Computed values

Within r²SCAN0, Nb2SnC MAX phase is found to have a volume of 15.6 Å³/atom.
monoclinic Re4Si7 [Cm] was studied in revPBE, where its volume equals 14.0 Å³/atom.